First-principles data

Q: What does optB88-vdW//r2SCAN+rVV10 give for the reaction Mo(C6H6)2 → Mo(C6H6)* + C6H6 on amorphous SiO2 film surface with an areal OH density of 4.1/nm² (1.45 nm² cell) (remark: r2SCAN+rVV10 missed its lab check on barriers; a lower path may exist; a structure isn't fully relaxed; one patch of a glass that a learned potential made; the products lie above the transition state; the slab has a lower form)?
A: The transition-state energy (relative to the separated reactants) is 0.43 eV.